DFT results

DFT-HSE06 predicts that Ni<sub>3</sub>C (P6<sub>3</sub>22) (ε<sub>biax</sub> = +2.25% in the (10-10) plane) has a volume per atom of 9.7 Å^3/atom. DFT-HSE06 predicts that ZnCuNi<sub>2</sub> (Fm-3m) has a density of electronic states g(E) within roughly 0.2 eV on either side of the Fermi level of 0.150 states/eV per atom.